Simulation summary

- SrCu4Sn2 (I4/mcm): DFT (r2SCAN) max. phonon frequency 229 1/cm, arithmetic mean of the phonon frequencies 126 1/cm, Debye temperature from the mean phonon frequency 242 K, width of the widest forbidden frequency range between phonon bands 0 1/cm, vibrational energy at 0 K 23.5 meV/atom, isochoric specific heat capacity (298 K) 0.291 kJ/(kg K)
- strontium yttrium cobalt oxide Sr3YCoO6 (R-3c, no. 167): r2SCAN+U max. phonon frequency 591 1/cm, maximum ω_LO(Γ) 590 1/cm, arithmetic mean of the phonon frequencies 304 1/cm, Debye temperature from the mean phonon frequency 583 K, width of the widest forbidden frequency range between phonon bands 0 1/cm, vibrational energy at 0 K 56.5 meV/atom
- ordered GeTe0.5Se0.5 (R3m, no. 160): r2SCAN+rVV10 max. phonon frequency 219 1/cm, arithmetic mean of the phonon frequencies 119 1/cm, Debye temperature from the mean phonon frequency 228 K, width of the widest forbidden frequency range between phonon bands 20 1/cm, vibrational energy at 0 K 22.2 meV/atom, isochoric specific heat capacity (298 K) 0.274 kJ/(kg K)
- dysprosium molybdenum boride DyMoB4 (Pbam, no. 55): DFT (r2SCAN) max. phonon frequency 886 1/cm, arithmetic mean of the phonon frequencies 471 1/cm, Debye temperature from the mean phonon frequency 904 K, width of the widest forbidden frequency range between phonon bands 59 1/cm, vibrational energy at 0 K 87.6 meV/atom, isochoric specific heat capacity (298 K) 0.323 kJ/(kg K)
- ordered Mg0.5Zn0.5Te (Pmn2_1, no. 31): r2SCAN+rVV10 max. phonon frequency 286 1/cm, maximum ω_LO(Γ) 286 1/cm, arithmetic mean of the phonon frequencies 144 1/cm, Debye temperature from the mean phonon frequency 277 K, width of the widest forbidden frequency range between phonon bands 51 1/cm, vibrational energy at 0 K 26.8 meV/atom
- BaFS (C2/m, no. 12): DFT (r2SCAN) max. phonon frequency 496 1/cm, arithmetic mean of the phonon frequencies 174 1/cm, Debye temperature from the mean phonon frequency 335 K, width of the widest forbidden frequency range between phonon bands 156 1/cm, vibrational energy at 0 K 32.4 meV/atom, isochoric specific heat capacity (298 K) 0.369 kJ/(kg K)
- BaS3 (barium trisulfide) (P-42_1m, no. 113): r2SCAN+rVV10 max. phonon frequency 474 1/cm, maximum ω_LO(Γ) 474 1/cm, arithmetic mean of the phonon frequencies 194 1/cm, Debye temperature from the mean phonon frequency 372 K, width of the widest forbidden frequency range between phonon bands 208 1/cm, vibrational energy at 0 K 36.1 meV/atom
- silver bismuth telluride AgBi5Te8 (F-43m, no. 216): r2SCAN+rVV10 max. phonon frequency 146 1/cm, maximum ω_LO(Γ) 144 1/cm, arithmetic mean of the phonon frequencies 79 1/cm, Debye temperature from the mean phonon frequency 152 K, width of the widest forbidden frequency range between phonon bands 8 1/cm, vibrational energy at 0 K 14.7 meV/atom